| Compound | Symmetry | Case | Functional | Surface energy [J/m2] |
|---|---|---|---|---|
| (100) orthorhombic ordered Mg₀.₅Zn₀.₅Te surface | #31 | 8.9 Å thick layer | MACE-MPA-0 (machine-learned potential) | 0.2 |
| (100) rutile SnO₂ surface | #136 | 9.6 Å thick layer | PW91 | 1.1 |